Calculated properties

The reaction [C2H6N]* + MoCl5 → Cl* + [C2H6N]MoCl4 at a full inhibitor layer of (dimethylamino)trimethylsilane (bound by SiMe3(NMe2) + F* → C2H6N* + SiC3H9F; 2.5 per nm²) on amorphous HfO2 with 6.7 F per nm² (1.19 nm² cell) was studied in r²SCAN+rVV10 (remark: an unconfirmed saddle; one patch of a glass that a learned potential made; the slab has a lower form), where its Bader charge on the reacting Hf atom in the transition state equals 2.69 e, its Bader charge on the reacting N atom in the transition state equals -0.91 e, its Bader charge on the reacting Mo atom in the transition state equals 1.88 e and its Bader charge on the reacting Cl atom in the transition state equals -0.62 e.